Simulation summary

formula	space group	theory	surface energy [J/m²]
HfMo7N12 (11-4)	Cm, monoclinic	r2SCAN	1.73